First-principles data

Crystal  Symmetry  System  Theory  Result
K₂AuBi  Cmcm, orthorhombic  -  r2SCAN+rVV10  density 5.87 g/cm³; energy above the lowest-energy combination of other phases -23 meV per atom; cohesive energy per atom 2.54 eV/atom
BaSr₂Ti₂GeO₉  P4/mmm, tetragonal  -  r2SCAN+rVV10  average volume per atom 11.8 A^3/atom
Ac₂Be₂O₅  C2/c, monoclinic  -  r²SCAN  net magnetization 0.00 μB/atom
ordered Mg₀.₁₂₅Cd₀.₈₇₅Te₂  R3̄, rhombohedral  temperature: 300  r2SCAN+rVV10  lattice thermal conductivity along the c axis at room temperature (BTE, r2SCAN) 0.74 W/mK
trithorium tetraphosphide (Th₃P₄)  I4̄3d, cubic  -  HSE06  HSE06 minimum same-k energy spacing from the lowest conduction band to the next near the conduction band minimum (up to 5 eV) 0.00 eV; HSE06-calculated limited DOS effective mass of electrons 0.48 m_0
LuIrGe  Pnma, orthorhombic  -  r²SCAN  formation energy per atom -1.01 eV/atom
Cu6Cd3Sb4Se12  R3  temperature: 300  Boltzmann equation in r2SCAN  average lattice thermal conductivity at room temperature (r2SCAN) 1.81 W/mK; minimum over directions of the lattice thermal conductivity κl at room temperature from r2SCAN Boltzmann transport 1.79 W/mK; κL,max/κL,min at room temperature (r2SCAN, BTE) 1.02; mean relative phonon linewidth at room temperature (BTE, r2SCAN) 3.82 %; r2SCAN BTE coherent share of κ_lat at room temperature 9.71 %
CaAlO(BO3)  Ccc2  -  HSEsol  calculated bandgap energy 6.58 eV
CaHf₃S₆  C2/m, monoclinic  -  r2SCAN+rVV10  average volume per atom 22.1 A^3/atom
TiAgIn  F4̄3m, cubic  -  r²SCAN  bulk modulus B0 98 GPa
ordered W₀.₅Mo₀.₅B₂  R3m, rhombohedral  -  r²SCAN  average volume per atom 9.1 A^3/atom
VCrAl₂  Fm3̄m, cubic  -  r2SCAN, Reuss's bound at 300 K  r2SCAN Reuss-averaged bulk modulus at room temperature 108.5 GPa